Computed values

| Formula | Case | Method | Result |
|---|---|---|---|
| gaseous Te(OH)(OiPr)⁻ | doublet, anion of: hydroxo(isopropoxo)tellurium | ωB97X-D3(BJ) | shortest Te-O distance (center to ligand) 2.135 Å; longest Te-O distance (center to ligand) 2.157 Å; O-Te-O angle 170 degrees |
| gaseous TeO2Cl2⁻ | doublet, anion of: dichlorodioxotellurium | ωB97X-D3(BJ) | shortest Te-O distance (center to ligand) 1.777 Å; longest Te-O distance (center to ligand) 1.944 Å; Te-Cl distance (center to ligand) 2.519 Å; Cl-Te-Cl angle 153 degrees; smallest Cl-Te-O angle 78 degrees; largest Cl-Te-O angle 98 degrees |